DFT results

| Compound | Space group | Case | Functional | Remark | Result |
|---|---|---|---|---|---|
| Zn2Hg4SeTe5 | Cm | - | Stillinger-Weber (force field) | - | bulk modulus 48 GPa |
| SiAs | R3m | on the lattice of SiP | LDA | - | shear modulus (Hill average) 40.70 GPa; Young's modulus (Hill average) 101.3 GPa; elastic constant C11 194.6 GPa; elastic constant C12 54.96 GPa; elastic constant C13 29.05 GPa; elastic constant C33 67.33 GPa |
| AlPtCo5W | Amm2 | - | EAM (force field) | - | bulk modulus 186 GPa |
| In2SeS | P-6m2 | biaxially strained by -1% in the (0001) plane | r²SCAN+D3(BJ) | - | hole mass (harmonic mean over directions) 0.316 m_e; energy relative to the unstrained cell 1.710 meV/atom; mean in-plane stress, positive in tension -0.960 GPa |
| C5H5NO3S | P21/c | - | r²SCAN+D3(BJ) | - | electron effective mass 2.18 electron masses |
| C4H7I2NS2 | Cc | - | r²SCAN+D3(BJ) | doubtful | hole mass (harmonic mean over directions) 4.838 m_e |
| AlGaMn4 | Cmmm | - | SCAN | doubtful: it includes the strain energy of another functional's geometry | formation energy -0.01 eV per atom |
| Fe2SrSe6 | P-31m | under 0.5 GPa | GGA-PBEsol | - | change in volume -0.915 % |
| SnU | R-3m | [0001] axis strained uniaxially by +0.8% | r²SCAN | - | volume 24.0 Å³ per atom |
| TiNb2Sr3O9 | P-3m1 | - | MACE-MPA-0 (machine-learned potential) | - | volume 13.2 Å³ per atom |
| Pt3ZrTeSe7 | P3m1 | +1.5% uniaxial strain along [11-20] | rev-vdW-DF2 | - | volume 22.6 Å³ per atom |
| Rb2MgBr2Cl2 | I4/mmm | - | GGA-PBEsol | - | elastic constant C13 10.27 GPa; elastic constant C33 35.84 GPa; elastic constant C44 5.20 GPa; Poisson's ratio (Hill average) 0.296; longitudinal speed of sound in a polycrystal 3.170 km/s; transverse speed of sound in a polycrystal 1.706 km/s |